Computed values

Al2 Ga1 In1 O6 (No. 146) by WC -> hole eff. mass (directional harmonic avg.) 1.748 m_0
O4 Si1 Sn1 (No. 65), (001) biaxial strain, ε = -2% by SCAN -> hole eff. mass (directional harmonic avg.) 1.365 m_0
27R-SiC (R3m) by GFN1-xTB (tight binding) -> hole eff. mass (directional harmonic avg.) 1.049 m_0; vs measured: SiC (4H, P63mc): hole mass 1 m_e (300 K)
BaSc2HfO6 (P4/mmm) by LDA (remark: doubtful) -> hole eff. mass (directional harmonic avg.) 0.975 m_0
β-silicon nitride, under 15 GPa by r2SCAN -> hole eff. mass (directional harmonic avg.) 0.985 m_0
sodium metasilicate (No. 36), (010) biaxial strain, ε = -2.4% by GLLB-SC (remark: doubtful) -> hole eff. mass (directional harmonic avg.) 3.540 m_0
Br12 Cd1 Cs4 Pb3 (No. 229), (001) biaxial strain, ε = -1.2% by PBEsol (remark: doubtful) -> hole eff. mass (directional harmonic avg.) 0.275 m_0
Zn4SeS3 (P-43m) by PBEsol+D3(BJ) -> hole eff. mass (directional harmonic avg.) 0.318 m_0
H1 I1 K1 Na1 (No. 99) by PBE (remark: doubtful) -> hole eff. mass (directional harmonic avg.) 2.232 m_0
Ge2 O6 Sn1 Ti1 (No. 160) by PBEsol -> hole eff. mass (directional harmonic avg.) 2.054 m_0
Cd2 Mg1 S4 Zn1 (No. 160) by r2SCAN -> hole eff. mass (directional harmonic avg.) 0.469 m_0
Ge1 Hf1 In2 O7 (No. 8), (001) biaxial strain, ε = +1.5% by PBEsol (remark: doubtful) -> hole eff. mass (directional harmonic avg.) 2.148 m_0
Cd1 O4 Zn3 (No. 8), under uniaxial strain of +1% in the [100] direction by PBE+D3(BJ) -> hole eff. mass (directional harmonic avg.) 0.306 m_0
PbGeCl4 (R-3m) by GLLB-SC (remark: doubtful) -> hole eff. mass (directional harmonic avg.) 1.423 m_0
Ga2 N5 Sc2 Y1 (No. 44), fixed YSc2In2N5 cell by AM05 -> hole eff. mass (directional harmonic avg.) 0.486 m_0
Cs1 F3 Tl1 (No. 225) by LDA -> hole eff. mass (directional harmonic avg.) 0.897 m_0
Al1 La1 O8 Ta2 (No. 5), (100) biaxial strain, ε = +2% by PBE (remark: doubtful) -> hole eff. mass (directional harmonic avg.) 3.047 m_0
indium fluoride (No. 221), -3% biaxial strain in (110), no Poisson relaxation by PBE (remark: doubtful) -> hole eff. mass (directional harmonic avg.) 2.529 m_0, energy difference ΔE with respect to the unstrained lattice 23.65 meV per atom
Lu1 O3 Y1 (No. 167) by r2SCAN -> hole eff. mass (directional harmonic avg.) 0.927 m_0
tetragonal potassium hexachlorostannate (No. 128) by LDA (remark: doubtful) -> hole eff. mass (directional harmonic avg.) 1.498 m_0
Mg3STe2 (P3m1) by LDA+SOC -> hole eff. mass (directional harmonic avg.) 0.360 m_0
NaCl-type strontium selenide, under uniaxial strain of +1.2% in the [001] direction by revPBE -> hole eff. mass (directional harmonic avg.) 0.435 m_0
Ca1 O6 Sr1 Zr2 (No. 25) by PW91 (remark: doubtful) -> hole eff. mass (directional harmonic avg.) 1.808 m_0
La3 Lu1 O6 (No. 148) by SCAN (remark: doubtful) -> hole eff. mass (directional harmonic avg.) 2.342 m_0